With r2SCAN+D3(BJ)-ATM, we obtain for a vanadium atom occupying a Ti lattice site (site 1 of 2) in titanium trialuminide (I4/mmm) (dopant: V, 25%) a DOS within ~0.4 eV of EF of 0.374 states/eV per atom.

With DFT-LDA, we obtain for BaInP (P4/nmm) a DOS within ~0.4 eV of EF of 0.297 states/eV per atom.

Calculations on CoIr₂Zn (I-4m2) with HSE12s yield a DOS within ~0.2 eV of EF of 0.550 states/eV per atom and an average Fermi velocity of 3.375 10⁵ m/s.

With r²SCAN, we obtain for a Cd atom occupying an Ag lattice site (Cd_Ag) in silver fluoride (P6₃/mmc) (substitution level 1/18) a lattice constant a of 3.200 angstrom, a lattice parameter c of 6.466 angstrom, a ⟨dNN⟩ (dopant site, 6-fold coordination) of 2.255 angstrom and a lattice volume change on a per-atom basis of 1.157 %.

Calculations on GaLa₃O (P4/mmm) with DFT-LDA yield a DOS within ~0.4 eV of EF of 0.857 states/eV per atom.

Calculations on the (110) surface of InNiBi (F-43m) (4.5 Å film) with DFT-LDA yield a DOS within ~0.2 eV of EF of 0.525 states/eV per atom.

Calculations on GeNiZr (P4/nmm) with r²SCAN yield a DOS within ~0.4 eV of EF of 0.541 states/eV per atom.

Calculations on As₂HfNi₂(11-20) (P-3m1) (3.9 Å thick) with MS1 (remark: doubtful: it includes the strain energy of another functional's geometry) yield a γ_surf of 1.2 J/m^2.

With HSE, we obtain for a Co atom occupying a Zr lattice site (Co_Zr) in scheelite-type zirconium germanate (dopant: Co, 25%) a lattice constant a of 4.816 angstrom, a lattice parameter c of 10.51 angstrom, a ⟨dNN⟩ (dopant site, 8-fold coordination) of 2.142 angstrom and a lattice volume change on a per-atom basis of -2.249 %.

With r²SCAN, we obtain for Co₃MnNi₃Pd (Pm) a mean Ni–neighbor distance (12 nearest neighbors) of 2.559 angstrom and a mean Co–neighbor distance (12 nearest neighbors) of 2.561 angstrom.

With Stillinger-Weber (force field), we obtain for Hg₂Se₄TeZn₃ (R3m) a lowest ω_opt(Γ) (< 0 if imaginary) of 31.02 cm^-1.

With r²SCAN, we obtain for Au₃Pd (P6₃/mmc) a DOS within ~0.2 eV of EF of 0.297 states/eV per atom.

Calculations on Ba₄BrHN₂(11-20) (R-3m) (8.0 Å thick) with HISS yield a VBM depth below vacuum of 2.7 eV.

Calculations on GeHfSiTa₂ (Pmc2₁) with GGA-PBEsol yield a bulk elastic modulus of 192 GPa.

With r²SCAN, we obtain for Ni₃Sr₂ (Immm) a DOS within ~0.2 eV of EF of 0.642 states/eV per atom.

With HSE, we obtain for MoPt2-type Pt₂W a DOS within ~0.4 eV of EF of 0.416 states/eV per atom.

Calculations on a neutral Pt-on-Pd antisite defect (Pt_Pd) (site 2 of 2) in Ba₈Pd₃Pt₂ (C2/m) (supercell of 26 atoms) with GGA-PBEsol yield a DOS within ~0.4 eV of EF of 0.523 states/eV per atom.

Calculations on Pt3Pd3Ge2Si (P-6) with HSE yield a C33 of 208.8 GPa, a C44 of 90.62 GPa and a Voigt-Reuss-Hill Poisson ratio ν_VRH of 0.378.

Calculations on a neutral Mo vacancy in Ti5MoCu2 (I4/mmm) (32-atom cell) with r²SCAN yield a mean outward displacement of first-shell atoms from the defect site of -0.053 angstrom and a displacement d_max of the most displaced host atom of 0.111 angstrom.

Calculations on HgK₂Se₄Sn (I-42m) with SCAN+rVV10 yield a theoretical widest gap in the density of states around EF of 1.857 eV and a theoretical highest occupied to lowest unoccupied eigenvalue gap of 1.857 eV. Experiment gives HgK2Se4Sn (tetragonal) a band gap of 2.01 eV.

With rMS-RPBEl, we obtain for AuBaMg(10-10) (P-62m) (21.0 Å thick) (remark: doubtful: it includes the strain energy of another functional's geometry) a γ_surf of 0.5 J/m^2.

Calculations on the (10-11) surface of CaZn2Bi2 (P-3m1) (7.0 Å film) with GGA-PBEsol yield a VBM depth below vacuum of 4.3 eV.

Calculations on a neutral Pd vacancy (V_Pd) (10-fold site) in pašavaite (Pb₂Pd₃Te₂) (supercell of 28 atoms) with HSEsol yield a DOS within ~0.4 eV of EF of 0.250 states/eV per atom.

Calculations on a neutral Si-on-Ge antisite defect (Si_Ge) (next to 1 Ge, 1 Si and 2 Sn) in Ge₂Si₉Sn₅ (P1) (supercell of 32 atoms) with r²SCAN yield a theoretical highest occupied to lowest unoccupied eigenvalue gap of 0.000 eV.